Simulation summary

r2SCAN gives AgAlS2 (P3m1) a strongest Raman line of 177 cm-1, a strongest Raman line percent of area of 53, a strongest Raman line efficiency of 400 ×10⁻⁹ per cm per sr, a total Raman efficiency of 750 ×10⁻⁹ per cm per sr and a mean electronic permittivity of 6.81.
r2SCAN predicts that zinc-blende GaP (F-43m) has a strongest Raman line of 360 cm-1, a strongest Raman line percent of area of 100, a strongest Raman line efficiency of 610 ×10⁻⁹ per cm per sr, a total Raman efficiency of 610 ×10⁻⁹ per cm per sr and a mean electronic permittivity of 9.36. Experimentally, it has an electronic permittivity of 9.075 (single crystal).
r2SCAN gives Mg6GeO8 (Fm-3m) a strongest Raman line of 630 cm-1, a strongest Raman line percent of area of 81, a strongest Raman line efficiency of 49 ×10⁻⁹ per cm per sr, a total Raman efficiency of 60 ×10⁻⁹ per cm per sr and a mean electronic permittivity of 2.99.
r2SCAN gives CsNb(PO<sub>4</sub>)<sub>2</sub> (C2/m) a strongest Raman line of 1281 cm-1, a strongest Raman line percent of area of 27, a strongest Raman line efficiency of 190 ×10⁻⁹ per cm per sr, a total Raman efficiency of 700 ×10⁻⁹ per cm per sr and a mean electronic permittivity of 2.98.
r2SCAN predicts that HfTeO<sub>5</sub> (C2/c) has a strongest Raman line of 892 cm-1, a strongest Raman line percent of area of 50, a strongest Raman line efficiency of 340 ×10⁻⁹ per cm per sr, a total Raman efficiency of 680 ×10⁻⁹ per cm per sr and a mean electronic permittivity of 4.12.
r2SCAN predicts that NaI<sub>3</sub>O<sub>8</sub> (P-4) has a strongest Raman line of 743 cm-1, a strongest Raman line percent of area of 27, a strongest Raman line efficiency of 1100 ×10⁻⁹ per cm per sr, a total Raman efficiency of 4000 ×10⁻⁹ per cm per sr and a mean electronic permittivity of 3.75.
r2SCAN predicts that MgCu2-type SrAl<sub>2</sub> has a strongest Raman line of 133 cm-1.
r²SCAN+rVV10 and r²SCAN gives TeSe<sub>3</sub>O (P1) a strongest Raman line of 167 cm-1, a strongest Raman line percent of area of 18, a strongest Raman line efficiency of 15000 ×10⁻⁹ per cm per sr, a total Raman efficiency of 84000 ×10⁻⁹ per cm per sr and a mean electronic permittivity of 8.71.
r2SCAN gives half-Heusler TbNiSb (F-43m) a strongest Raman line of 172 cm-1, a strongest Raman line percent of area of 58, a strongest Raman line efficiency of 6600 ×10⁻⁹ per cm per sr, a total Raman efficiency of 11000 ×10⁻⁹ per cm per sr and a mean electronic permittivity of 16.94.
r2SCAN predicts that HgGa<sub>4</sub>P<sub>4</sub>Se (R3m) has a strongest Raman line of 129 cm-1, a strongest Raman line percent of area of 35, a strongest Raman line efficiency of 990 ×10⁻⁹ per cm per sr, a total Raman efficiency of 2800 ×10⁻⁹ per cm per sr and a mean electronic permittivity of 9.78.
r²SCAN+rVV10 and r²SCAN gives MgCdSe2 (I-42d) a strongest Raman line of 71 cm-1, a strongest Raman line percent of area of 53, a strongest Raman line efficiency of 220 ×10⁻⁹ per cm per sr, a total Raman efficiency of 410 ×10⁻⁹ per cm per sr and a mean electronic permittivity of 5.15.
r²SCAN+rVV10 and r²SCAN predicts that Au<sub>2</sub>SnS<sub>3</sub> (Cmc2<sub>1</sub>) has a strongest Raman line of 270 cm-1, a strongest Raman line percent of area of 39, a strongest Raman line efficiency of 4100 ×10⁻⁹ per cm per sr, a total Raman efficiency of 11000 ×10⁻⁹ per cm per sr and a mean electronic permittivity of 6.61.
r2SCAN predicts that zinc oxide (R3m) has a strongest Raman line of 82 cm-1, a strongest Raman line percent of area of 62, a strongest Raman line efficiency of 36 ×10⁻⁹ per cm per sr, a total Raman efficiency of 58 ×10⁻⁹ per cm per sr and a mean electronic permittivity of 4.42. Experiment gives ZnO (P63mc) an electronic permittivity of 3.7.
r2SCAN gives Ga<sub>3</sub>AlN<sub>4</sub> (Pm) a strongest Raman line of 557 cm-1, a strongest Raman line percent of area of 17, a strongest Raman line efficiency of 25 ×10⁻⁹ per cm per sr, a total Raman efficiency of 150 ×10⁻⁹ per cm per sr and a mean electronic permittivity of 5.07.
r2SCAN gives ZnGeAsP (I2<sub>1</sub>2<sub>1</sub>2<sub>1</sub>) a strongest Raman line of 243 cm-1, a strongest Raman line percent of area of 21, a strongest Raman line efficiency of 2900 ×10⁻⁹ per cm per sr, a total Raman efficiency of 14000 ×10⁻⁹ per cm per sr and a mean electronic permittivity of 11.80.
r²SCAN+rVV10 and r²SCAN predicts that pyrargyrite silver thioantimonite (R3c) has a strongest Raman line of 315 cm-1, a strongest Raman line percent of area of 32, a strongest Raman line efficiency of 6200 ×10⁻⁹ per cm per sr, a total Raman efficiency of 19000 ×10⁻⁹ per cm per sr and a mean electronic permittivity of 8.53.
r²SCAN+rVV10 and r²SCAN gives CdBeTe<sub>2</sub> (Cm) a strongest Raman line of 56 cm-1, a strongest Raman line percent of area of 32, a strongest Raman line efficiency of 1200 ×10⁻⁹ per cm per sr, a total Raman efficiency of 3800 ×10⁻⁹ per cm per sr and a mean electronic permittivity of 7.35.
r2SCAN gives Hf3SiO8 (I-42m) a strongest Raman line of 364 cm-1, a strongest Raman line percent of area of 22, a strongest Raman line efficiency of 58 ×10⁻⁹ per cm per sr, a total Raman efficiency of 260 ×10⁻⁹ per cm per sr and a mean electronic permittivity of 4.35.
r2SCAN predicts that silver tetracyanoborate (P-43m) has a strongest Raman line of 87 cm-1, a strongest Raman line percent of area of 31, a strongest Raman line efficiency of 360 ×10⁻⁹ per cm per sr, a total Raman efficiency of 1200 ×10⁻⁹ per cm per sr and a mean electronic permittivity of 2.44.
r²SCAN+rVV10 and r²SCAN gives Ba(AsF6)2 (P1) a strongest Raman line of 645 cm-1, a strongest Raman line percent of area of 45, a strongest Raman line efficiency of 48 ×10⁻⁹ per cm per sr, a total Raman efficiency of 100 ×10⁻⁹ per cm per sr and a mean electronic permittivity of 2.04.
r2SCAN gives Zr<sub>2</sub>Pt<sub>2</sub>AlSb (I-42d) a strongest Raman line of 214 cm-1, a strongest Raman line percent of area of 26, a strongest Raman line efficiency of 2700 ×10⁻⁹ per cm per sr, a total Raman efficiency of 10000 ×10⁻⁹ per cm per sr and a mean electronic permittivity of 15.83.
r2SCAN predicts that SrHfGe<sub>2</sub>O<sub>7</sub> (C2) has a strongest Raman line of 878 cm-1, a strongest Raman line percent of area of 15, a strongest Raman line efficiency of 46 ×10⁻⁹ per cm per sr, a total Raman efficiency of 300 ×10⁻⁹ per cm per sr and a mean electronic permittivity of 3.37.
r2SCAN predicts that Hf<sub>2</sub>ZrNi<sub>4</sub>Sb<sub>4</sub> (I-42m) has a strongest Raman line of 215 cm-1, a strongest Raman line percent of area of 38, a strongest Raman line efficiency of 3100 ×10⁻⁹ per cm per sr, a total Raman efficiency of 8100 ×10⁻⁹ per cm per sr and a mean electronic permittivity of 17.59.
r²SCAN+rVV10 and r²SCAN predicts that vacancy-ordered double perovskite cesium hafnium iodide has a strongest Raman line of 82 cm-1, a strongest Raman line percent of area of 64, a strongest Raman line efficiency of 1100 ×10⁻⁹ per cm per sr, a total Raman efficiency of 1800 ×10⁻⁹ per cm per sr and a mean electronic permittivity of 4.04.
r²SCAN+rVV10 and r²SCAN predicts that CsSmSiS<sub>4</sub> (P2<sub>1</sub>2<sub>1</sub>2<sub>1</sub>) has a strongest Raman line of 404 cm-1, a strongest Raman line percent of area of 33, a strongest Raman line efficiency of 300 ×10⁻⁹ per cm per sr, a total Raman efficiency of 900 ×10⁻⁹ per cm per sr and a mean electronic permittivity of 4.34.
r²SCAN+rVV10 and r²SCAN predicts that chalcopyrite MgGeSb<sub>2</sub> has a strongest Raman line of 74 cm-1, a strongest Raman line percent of area of 25, a strongest Raman line efficiency of 11000 ×10⁻⁹ per cm per sr, a total Raman efficiency of 45000 ×10⁻⁹ per cm per sr and a mean electronic permittivity of 13.01.
r2SCAN predicts that Cu2GaAlS4 (I-4) has a strongest Raman line of 314 cm-1, a strongest Raman line percent of area of 52, a strongest Raman line efficiency of 2600 ×10⁻⁹ per cm per sr, a total Raman efficiency of 5000 ×10⁻⁹ per cm per sr and a mean electronic permittivity of 6.65.
r2SCAN predicts that GeSi (P-6m2) has a strongest Raman line of 263 cm-1, a strongest Raman line percent of area of 49, a strongest Raman line efficiency of 3200 ×10⁻⁹ per cm per sr, a total Raman efficiency of 6500 ×10⁻⁹ per cm per sr and a mean electronic permittivity of 12.80.
r²SCAN+rVV10 and r²SCAN predicts that AgCuAl2Te4 (I-4) has a strongest Raman line of 134 cm-1, a strongest Raman line percent of area of 59, a strongest Raman line efficiency of 3200 ×10⁻⁹ per cm per sr, a total Raman efficiency of 5500 ×10⁻⁹ per cm per sr and a mean electronic permittivity of 8.16.
r2SCAN predicts that chalcopyrite BeSnAs<sub>2</sub> has a strongest Raman line of 188 cm-1, a strongest Raman line percent of area of 36, a strongest Raman line efficiency of 15000 ×10⁻⁹ per cm per sr, a total Raman efficiency of 42000 ×10⁻⁹ per cm per sr and a mean electronic permittivity of 11.46.
r2SCAN gives wadsleyite (magnesium orthosilicate) a strongest Raman line of 916 cm-1, a strongest Raman line percent of area of 38, a strongest Raman line efficiency of 17 ×10⁻⁹ per cm per sr, a total Raman efficiency of 44 ×10⁻⁹ per cm per sr and a mean electronic permittivity of 2.87.
r2SCAN gives HfZr<sub>3</sub>O<sub>8</sub> (P-1) a strongest Raman line of 474 cm-1, a strongest Raman line percent of area of 16, a strongest Raman line efficiency of 120 ×10⁻⁹ per cm per sr, a total Raman efficiency of 770 ×10⁻⁹ per cm per sr and a mean electronic permittivity of 4.78.